DFT results

Calculations on monoclinic hafnia (P21/c, monoclinic) (uniaxially strained by -3% along [001]) with DFT (PBEsol) yield an average electron effective mass of 1.32 mₑ.

With AM05, we obtain for monoclinic ordered Hf0.5Zr0.5GeO4 (C2/m, monoclinic) an average electron effective mass of 0.33 mₑ.

With GFN1-xTB (tight binding), we obtain for HfSi5N8 (Pm) (remark: doubtful) an average electron effective mass of 6.02 mₑ.

With DFT-LDA, we obtain for tetragonal ordered Ga0.5Al0.5P (P-4m2, tetragonal) (remark: doubtful) an average electron effective mass of 0.43 mₑ.